Computed values

amorphous In-Ga-Zn oxide (In:Ga:Zn = 2:1:2), In atom (bonded to 4 O; to 5 O without the defect; 2.61 Å from the defect) at interstitial H (charge +1; as a hydroxyl; nearest metals In at 2.6 Å, In at 2.7 Å, Ga at 2.7 Å, In at 2.8 Å and In at 3.0 Å); r2SCAN (remark: not checked against measurements; a learned potential made the glass; without the cell's charged background, about 0.2 eV higher per unit of positive charge; with the core hole its sign may differ); initial-state In 1s binding-energy shift (relative to its element's mean in the defect-free film): 0.15 eV; initial-state In 1s binding-energy shift (relative to the same atom without the defect): 0.34 eV
amorphous In-Ga oxide (In:Ga = 1:1), In atom (bonded to 5 O; 3.74 Å from the defect) at an O vacancy (charge +2; the missing O was bonded to 2 In and 1 Ga; nearest metals In at 2.3 Å, In at 2.4 Å, Ga at 3.3 Å, In at 3.4 Å and In at 3.6 Å); r2SCAN (remark: not checked against measurements; a learned potential made the glass; without the cell's charged background, about 0.2 eV higher per unit of positive charge; with the core hole its sign may differ); initial-state In 1s binding-energy shift (relative to its element's mean in the defect-free film): -0.21 eV; initial-state In 1s binding-energy shift (relative to the same atom without the defect): -0.10 eV
amorphous oxide with a metal composition of In:Ga:Zn = 2:1:3, In atom (with a share of the trapped electrons; neighbours O at 2.20, 2.23, 2.26 and 2.45 Å; nearest metal Zn at 2.65 Å; 3.23 Å from the defect) at interstitial H (charge -1; as a hydroxyl; nearest metals Zn at 2.5 Å, Zn at 2.6 Å, In at 2.8 Å, Ga at 3.0 Å and In at 3.2 Å); r2SCAN (remark: not checked against measurements; a learned potential made the glass; it may ionize in a larger cell; metals trap two of the electrons, and in HSE06 such forms are almost never as stable as charge +1; includes a lasting rearrangement of the glass; without the cell's charged background, about 0.2 eV higher per unit of positive charge; with the core hole its sign may differ); initial-state In 1s binding-energy shift (relative to its element's mean in the defect-free film): 0.11 eV; initial-state In 1s binding-energy shift (relative to the same atom without the defect): 0.01 eV
non-crystalline In-Ga oxide of metal composition In:Ga = 1:2, In atom (with a share of the trapped electrons; neighbours O at 2.12, 2.14, 2.20 and 2.27 Å; nearest metal In at 2.78 Å; 6.19 Å from the defect) at interstitial H (charge -1; as a hydroxyl; nearest metals Ga at 2.3 Å, Ga at 2.5 Å, Ga at 2.5 Å, Ga at 2.6 Å and In at 3.0 Å); r2SCAN (remark: not checked against measurements; a learned potential made the glass; metals trap two of the electrons, and in HSE06 such forms are almost never as stable as charge +1; includes a lasting rearrangement of the glass; without the cell's charged background, about 0.2 eV higher per unit of positive charge; with the core hole its sign may differ); initial-state In 1s binding-energy shift (relative to its element's mean in the defect-free film): -0.01 eV; initial-state In 1s binding-energy shift (relative to the same atom without the defect): -0.23 eV
amorphous In-Ga oxide (In:Ga = 2:1), In atom (neighbours O at 2.06, 2.13, 2.14, 2.20 and 2.24 Å; nearest metal Ga at 3.05 Å; 2.21 Å from the defect) at an O vacancy (charge +2; the missing O was bonded to 1 In and 2 Ga; nearest metals Ga at 2.1 Å, In at 2.2 Å, Ga at 2.6 Å, Ga at 2.8 Å and In at 3.6 Å); r2SCAN (remark: not checked against measurements; a learned potential made the glass; includes a lasting rearrangement of the glass; without the cell's charged background, about 0.2 eV higher per unit of positive charge; with the core hole its sign may differ); initial-state In 1s binding-energy shift (relative to its element's mean in the defect-free film): 0.67 eV; initial-state In 1s binding-energy shift (relative to the same atom without the defect): 0.61 eV
amorphous oxide with a metal composition of In:Ga:Zn = 2:3:1, In atom (bonded to 6 O; 2.77 Å from the defect) at interstitial H (charge -1; as a hydroxyl; nearest metals Ga at 2.5 Å, In at 2.7 Å, In at 2.8 Å, In at 3.0 Å and Ga at 3.0 Å); r2SCAN (remark: not checked against measurements; a learned potential made the glass; it may ionize in a larger cell; metals trap two of the electrons, and in HSE06 such forms are almost never as stable as charge +1; without the cell's charged background, about 0.2 eV higher per unit of positive charge; with the core hole its sign may differ); initial-state In 1s binding-energy shift (relative to its element's mean in the defect-free film): 0.25 eV; initial-state In 1s binding-energy shift (relative to the same atom without the defect): 0.11 eV
amorphous In-Zn oxide (In:Zn = 5:1), In atom (bonded to 5 O; to 6 O without the defect; 2.50 Å from the defect) at interstitial H (charge -1; as a hydroxyl; nearest metals In at 2.5 Å, In at 2.5 Å, In at 2.6 Å, In at 2.9 Å and In at 2.9 Å); r2SCAN (remark: not checked against measurements; a learned potential made the glass; the structure isn't a minimum in HSE06; it may ionize in a larger cell; metals trap two of the electrons, and in HSE06 such forms are almost never as stable as charge +1; includes a lasting rearrangement of the glass; without the cell's charged background, about 0.2 eV higher per unit of positive charge; with the core hole its sign may differ); initial-state In 1s binding-energy shift (relative to its element's mean in the defect-free film): -0.15 eV; initial-state In 1s binding-energy shift (relative to the same atom without the defect): -0.02 eV
amorphous InGaZnO4, In atom (bonded to 6 O; 3.73 Å from the defect) at an O vacancy with one H 2.7 Å away (charge -1; as H on metal; the missing O was bonded to 1 In and 2 Zn; the metals nearest to the vacant site are Zn at 1.2 Å, Zn at 1.8 Å, In at 2.3 Å, Ga at 2.9 Å and Ga at 2.9 Å); r2SCAN (remark: not checked against measurements; a learned potential made the glass; metals trap two of the electrons, and in HSE06 such forms are almost never as stable as charge +1; without the cell's charged background, about 0.2 eV higher per unit of positive charge; with the core hole its sign may differ); initial-state In 1s binding-energy shift (relative to its element's mean in the defect-free film): 0.11 eV; initial-state In 1s binding-energy shift (relative to the same atom without the defect): 0.06 eV
amorphous oxide with a metal composition of In:Ga:Zn = 4:1:1, In atom (bonded to 5 O; to 6 O without the defect; 2.27 Å from the defect) at an O vacancy (charge 0; the missing O was bonded to 4 In; nearest metals In at 1.9 Å, In at 2.2 Å, In at 2.3 Å, In at 2.7 Å and In at 3.9 Å); r2SCAN (remark: not checked against measurements; a learned potential made the glass; with the core hole its sign may differ); initial-state In 1s binding-energy shift (relative to its element's mean in the defect-free film): 0.32 eV; initial-state In 1s binding-energy shift (relative to the same atom without the defect): 0.46 eV
amorphous oxide with a metal composition of In:Ga:Zn = 1:4:1, In atom (bonded to 5 O; 3.21 Å from the defect) at an O vacancy holding two H (charge +2; as one H on metal and a hydroxyl; the missing O was bonded to 3 Ga; nearest metals Ga at 1.5 Å, Zn at 2.9 Å, Ga at 3.0 Å, Ga at 3.0 Å and Ga at 3.0 Å); r2SCAN (remark: not checked against measurements; a learned potential made the glass; includes a lasting rearrangement of the glass; without the cell's charged background, about 0.2 eV higher per unit of positive charge; with the core hole its sign may differ); initial-state In 1s binding-energy shift (relative to its element's mean in the defect-free film): 0.69 eV; initial-state In 1s binding-energy shift (relative to the same atom without the defect): 0.10 eV
amorphous In-Zn oxide (In:Zn = 2:1), In atom (with a share of the trapped electrons; neighbours O at 2.08, 2.15, 2.19 and 2.35 Å; nearest metal In at 2.93 Å; 2.26 Å from the defect) at interstitial H (charge -1; as a hydroxyl; nearest metals Zn at 2.2 Å, In at 2.3 Å, In at 2.4 Å, In at 2.6 Å and Zn at 2.7 Å); r2SCAN (remark: not checked against measurements; a learned potential made the glass; it may ionize in a larger cell; metals trap two of the electrons, and in HSE06 such forms are almost never as stable as charge +1; includes a lasting rearrangement of the glass; without the cell's charged background, about 0.2 eV higher per unit of positive charge; with the core hole its sign may differ); initial-state In 1s binding-energy shift (relative to its element's mean in the defect-free film): 0.09 eV; initial-state In 1s binding-energy shift (relative to the same atom without the defect): 0.40 eV
amorphous In-Ga-Zn oxide (In:Ga:Zn = 3:1:1), In atom (bonded to 5 O; 3.42 Å from the defect) at an O vacancy holding two H (charge +2; as one H on metal and a hydroxyl; the missing O was bonded to 1 In and 2 Ga; nearest metals Ga at 1.9 Å, Ga at 2.2 Å, In at 2.8 Å, In at 3.4 Å and In at 3.5 Å); r2SCAN (remark: not checked against measurements; a learned potential made the glass; without the cell's charged background, about 0.2 eV higher per unit of positive charge; with the core hole its sign may differ); initial-state In 1s binding-energy shift (relative to its element's mean in the defect-free film): -0.20 eV; initial-state In 1s binding-energy shift (relative to the same atom without the defect): 0.11 eV